Simulation summary

| Crystal | System | Functional | Remark | Result |
|---|---|---|---|---|
| reaction cyclo[CH(Si)CHCHCHCH]* → (Cp)* + Si* on Si/Ti-terminated C54-TiSi2(131) (axes a < b < c) | - | rev-vdW-DF2 | this method missed its lab check; the saddle is mainly another motion than the bond's breaking | forward barrier E_a,fwd, referenced to the adsorbed reactant 0.10 eV |
| clean TiN(100) | MoO2Cl2 adsorbed on a full inhibitor layer of benzotriazole (bound by benzotriazole → C6H4N3* + ½ H2; 5.0 per nm²), less one molecule per cell,, at a gas pressure of 10 Pa, in a 1.78 nm² simulation cell | transition-state theory on optB88-vdW//r2SCAN+rVV10 | not checked against measurements; it binds more strongly between the inhibitors; its electronic state is in doubt; with estimated vibrations | log₁₀ of the equilibrium fractional surface coverage of the undissociated molecule at 400 °C, reactions excluded -9.5 |
| bare Si(001)-(2×1) surface, biaxial strain +1.5% | reaction Sb (second layer) + Si (top layer) → Sb (top layer) + Si (second layer) (direct exchange between the top two layers; the two bonded atoms swap places directly, with no adatom or vacancy to help), 2.44 nm² surface cell | rev-vdW-DF2//r2SCAN+rVV10 | not checked against measurements; a bare dimer is flat rather than buckled in some state; on this stretched face a flat dimer may be lower | reaction energy -0.85 eV |
| 1L-Ga2S3 (α-In2Se3 type) | at +4% biaxial strain, uniform polarization reversal at fixed lattice, at the transition state | r2SCAN+rVV10 | not checked against measurements | closest Ga–S contact around 4-coordinate Ga 2.19 angstrom; longest Ga-S distance for 4-coordinate Ga 2.38 angstrom; closest Ga–S contact around 6-coordinate Ga 2.34 angstrom; longest Ga-S distance for 6-coordinate Ga 2.97 angstrom |
| amorphous InGaZnO4 of low density (5.53 g/cm³) | O atom (bonded to 1 In, 1 Ga and 2 Zn; 2.82 Å from the defect) at interstitial H (charge -1; as a hydroxyl; nearest metals Ga at 2.4 Å, Ga at 2.5 Å, Zn at 2.5 Å, Zn at 2.7 Å and In at 2.9 Å) | LAK on r2SCAN geometries | such values missed their lab check; a learned potential made the glass; metals trap two of the electrons, and in HSE06 such forms are almost never as stable as charge +1; includes a lasting rearrangement of the glass | electric quadrupole coupling constant C_Q of the O-17 nucleus 1.40 MHz |
| the aqueous reaction HF + Ga(OH)2(AsH2)(H2O) → AsH3 + GaF(OH)2(H2O) | undissociated molecules at 1 mol/L in pure water, no explicit solvent | ωB97M-V/SMD//B3LYP-D4 | checked against only a few measurements; the continuum hydrates HF too weakly | Gibbs free energy of reaction at 25 °C -44.9 kJ mol⁻¹; electronic energy change of the reaction -36.1 kJ mol⁻¹ |
| initially bare Si0.5Ge0.5(100), with buckled dimers (p(2×2)), after adsorbing 3.3 HF per nm² | reaction HF(g) → HF(surface, split or whole), 1.23 nm² surface cell | RPBE//r2SCAN+rVV10 | r2SCAN+rVV10 missed its lab check on metals; one random arrangement of the alloy | average reaction energy from zero to this coverage -2.06 eV; incremental reaction energy, averaged from 1.6 per nm² up to this coverage -2.04 eV |
| gas-phase dissociation GaCl2(OSiH3)⁺ → GaCl2 + SiH3O⁺ (rearranged) | - | ωB97M-V//ωB97X-D3(BJ) | not checked against measurements | energy change on dissociation at 0 K 0.14 eV |
| NbH3(ads) → NbH2(ads) + H(ads) on Si-terminated NbSi2(10-12) | - | optB88-vdW//rev-vdW-DF2 | the same calculation in rev-vdW-DF2 missed its lab check; the surface itself rearranges; no saddle, and the path may rise further | energy barrier of the proposed pathway from the adsorbed reactant 0.07 eV |
| dissociation step SiH2N(CH3)2(a) → N(CH3)2(a) + SiH2(a) on the Si-terminated (10-11) slab of hexagonal MoSi2 | - | rev-vdW-DF2 | further bonds break past the saddle | N–Si distance in the transition state, breaking bond 2.59 angstrom; magnitude of the imaginary frequency at the transition state in the rigid-slab approximation 65 cm⁻¹; net Bader charge of the adsorbate at the transition state -0.88 e; ΔZPE‡ (forward) -0.08 eV |
| molybdenum–tellurium neutral-atom pair in isolation | lowest-lying state found, measured from the free-atom dissociation limit | scalar-relativistic r2SCAN | not checked against measurements | interatomic potential energy U(r) at r = 0.8 Å 620.8 eV; interatomic potential energy U(r) at r = 0.9 Å 392.3 eV; interatomic potential energy U(r) at r = 1 Å 257.4 eV; interatomic potential energy U(r) at r = 1.1 Å 171.8 eV; interatomic potential energy U(r) at r = 1.2 Å 115.3 eV; interatomic potential energy U(r) at r = 1.3 Å 77.52 eV |
| a-In–Ga–Zn–O with cation ratio In:Ga:Zn = 1:1:2 | Zn atom (neighbours O at 1.87, 1.96 and 1.99 Å; nearest metal Zn at 2.73 Å; 4.22 Å from the defect) at an O vacancy holding one H (charge 0; as H on metal; the missing O was bonded to 1 Ga and 2 Zn; nearest metals Ga at 1.8 Å, Zn at 2.1 Å, Zn at 2.7 Å, Zn at 2.8 Å and Zn at 3.7 Å) | r²SCAN | not checked against measurements; a learned potential made the glass; it may ionize in a larger cell; the isotropic part lacks core polarization; this form is never the stable one in HSE06 | ⁶⁷Zn isotropic hyperfine parameter A_iso 114 MHz; ⁶⁷Zn hyperfine coupling A_xx (smallest-magnitude principal value) 105 MHz; principal ⁶⁷Zn HFCC (middle in magnitude) 110 MHz; zinc-67 principal hyperfine parameter A of largest magnitude 126 MHz |
| Si(100)-(2×1), with one F on each dimer atom | C atom (bonded to 3 H and N; one of 2 alike) of intact adsorbed SiMe3(NMe2), coverage 0.85 per nm² | HSE06 ΔSCF on r2SCAN+rVV10 geometries | not checked against measurements | shift in carbon 1s binding energy from its value for C bonded to 3 H and one N in N,N-dimethyltrimethylsilylamine vapour 0.98 eV |
| initially bare MgO(100) surface at HF coverage of 8.5 nm⁻² | 1.41 nm² surface cell | r2SCAN+rVV10 | a rebuilt layer, which a real surface needn't reach | Bader charge before modification (mean), lifted surface Mg bonded to 3 added F 1.74 e; average Bader atomic charge after the modification, for lifted surface Mg bonded to 3 of the added F 1.77 e; mean intact Mg–O back-bond length prior to modification for a raised surface Mg atom that binds 3 added F 2.098 angstrom; average length of the intact Mg–O back bonds after surface modification (lifted surface Mg bonded to 3 added F) 2.064 angstrom |
| sapphire (Al2O3) | Al monovacancy (V_Al), charge +1, spin 1, about C1 symmetry, nucleus: O with 1 O at 1.48 Å and 2 Al at 1.99 to 2.10 Å, 2.7 Å from the atom with the most spin | HSE06 | the state is in doubt | ¹⁷O principal hyperfine coupling constant (smallest in magnitude) -1.01 MHz; intermediate-magnitude principal value of the ¹⁷O hyperfine tensor -1.37 MHz; principal component of A(¹⁷O) with the largest absolute value -10.5 MHz; A_iso^core(¹⁷O) 2.64 MHz |
| a-In–Ga–Zn–O with cation ratio In:Ga:Zn = 2:1:2 | O atom (neighbours Ga at 1.83 Å (which has 4 O), Ga at 1.86 Å (5 O), Zn at 2.11 Å (5 O); 3.39 Å from the defect) at an O vacancy (charge 0; the missing O was bonded to 2 In and 2 Zn; nearest metals In at 2.0 Å, In at 2.2 Å, Zn at 2.6 Å, Zn at 3.1 Å and In at 3.7 Å) | r²SCAN | such values missed their lab check; a learned potential made the glass; it may ionize in a larger cell | electric quadrupole coupling constant C_Q of the O-17 nucleus 3.64 MHz; electric-field-gradient (EFG) asymmetry η 0.35 |